Computed values

With WC, we obtain for ordered Mo0.5W0.5O3 (P4mm, No. 99) (+2.4% (110) biaxial strain) an average in-plane stress (tensile positive) of 8.438 GPa.

Calculations on D022-TiGa3 (+0.8% (100) biaxial strain) with DFT-PBEsol (remark: doubtful) yield an average in-plane stress (tensile positive) of 1.591 GPa.

Calculations on BaPbSn2O6 (P4/mmm) (+1.6% biaxial strain in the (001) plane) with DFT-PBE yield an average in-plane stress (tensile positive) of 4.159 GPa.

Calculations on ordered HfS1.2Se0.8 (Cm, No. 8) (-3% (001) biaxial strain) with PBE+D3(BJ) yield an average in-plane stress (tensile positive) of -5.314 GPa.

Calculations on WMo3Se4Te4 (P-6m2) (+2% biaxial strain in the (0001) plane) with rev-vdW-DF2 yield an average in-plane stress (tensile positive) of 3.258 GPa.

Calculations on O3 Sr1 Zr1 (Cmcm, No. 63) (-2.25% biaxial strain in (001), no Poisson relaxation) with DFT-PBEsol yield an average in-plane stress (tensile positive) of -8.824 GPa.

With DFT-PBEsol, we obtain for HfTiO4 (P4/nbm) (-2.4% biaxial strain in the (001) plane) an average in-plane stress (tensile positive) of -12.04 GPa.

With DFT-PBE, we obtain for Ag1 Mo1 (Cmmm, No. 65) (-1% (100) biaxial strain) (remark: doubtful) an average in-plane stress (tensile positive) of -0.297 GPa.

With DFT-PBE, we obtain for ordered InAl0.5Ga0.5O3 (R3, No. 146) (+2.4% biaxial strain in (0001), no Poisson relaxation) an average in-plane stress (tensile positive) of 9.958 GPa.

With DFT-PBE, we obtain for Cd2Sb2O7 (Fd-3m) (-3% biaxial strain in the (001) plane) an average in-plane stress (tensile positive) of -9.234 GPa.

Calculations on C2 Hf1 Si1 (R3m, No. 160) (+3% (0001) biaxial strain) with DFT-PBEsol yield an average in-plane stress (tensile positive) of 9.169 GPa.

With DFT-PBE, we obtain for Ta5Cr3Al2C6 (P3m1) (+3% biaxial strain in the (0001) plane, other dimensions held) an average in-plane stress (tensile positive) of 12.88 GPa.

With DFT-PBEsol, we obtain for rock-salt GeTe (+1.5% (001) biaxial strain) an average in-plane stress (tensile positive) of 2.304 GPa.

Calculations on cassiterite (SnO2) (-1.2% (110) biaxial strain) with DFT-PBE yield an average in-plane stress (tensile positive) of -5.511 GPa.

Calculations on Ge2Ga2Te5 (P-3m1) (+1.6% biaxial strain in the (0001) plane) with rev-vdW-DF2 yield an average in-plane stress (tensile positive) of 1.122 GPa.

With rev-vdW-DF2, we obtain for Sn2Ge2SeSTe2 (Pm) (+3% biaxial strain in the (001) plane, other dimensions held) an average in-plane stress (tensile positive) of 1.944 GPa.

Calculations on Ge1 O8 Ti1 Zr2 (Cm, No. 8) (-2.4% (010) biaxial strain) with DFT-r2SCAN yield an average in-plane stress (tensile positive) of -8.950 GPa.

Calculations on high quartz (SiO2) (+2% biaxial strain in (10-10), no Poisson relaxation) with DFT-r2SCAN yield an average in-plane stress (tensile positive) of 6.382 GPa.

Calculations on Ge1 O6 Si1 Ti1 (P2, No. 3) (-3% biaxial strain in (001), no Poisson relaxation) with DFT-r2SCAN yield an average in-plane stress (tensile positive) of -7.401 GPa.

With DFT-PBEsol, we obtain for monoclinic GaAlO3 (+1.5% (001) biaxial strain) (remark: doubtful) an average in-plane stress (tensile positive) of 5.558 GPa.

With DFT-PBEsol, we obtain for Pb3 Sr1 (Pm-3m, No. 221) (-1% (001) biaxial strain) an average in-plane stress (tensile positive) of -0.585 GPa.

With DFT-PBEsol, we obtain for calcite-type GaBO3 (+2.4% (0001) biaxial strain) an average in-plane stress (tensile positive) of 11.15 GPa.

Calculations on Pb1 Se5 Sn4 (I4/mmm, No. 139) (+2.4% biaxial strain in (001), no Poisson relaxation) with DFT-r2SCAN yield an average in-plane stress (tensile positive) of 2.936 GPa.

With DFT-PBEsol, we obtain for ordered Cd0.5Zn0.5SnO3 (R3, No. 146) (+1% biaxial strain in (0001), no Poisson relaxation) an average in-plane stress (tensile positive) of 3.975 GPa.